Calculated properties

BEEF-vdW predicts that Cu9In2Ge (P4/mmm) (-1% biaxial strain in the (110) plane) has a density of states within about 0.4 eV of the Fermi level of 0.322 states/eV per atom, an energy relative to the unstrained cell of 1.791 meV/atom and a mean in-plane stress, positive in tension of -1.821 GPa. r2SCAN gives FeRh2Al (#123) (spins up-up-down) a density of states within about 0.4 eV of the Fermi level of 0.484 states/eV per atom, a spin polarisation near the Fermi level of -17.42 %, a largest spin moment on one atom of 3.594 μB and an energy relative to the parallel start of 131.9 meV per Fe atom. HSE06 gives In4Sn4SbP3 (#215) (remark: doubtful) a density of states within about 0.4 eV of the Fermi level of 0.349 states/eV per atom. r2SCAN gives HfZrAg (Immm) a density of states within about 0.4 eV of the Fermi level of 0.542 states/eV per atom and an energy relative to the P4/mmm order of 3.941 meV/atom.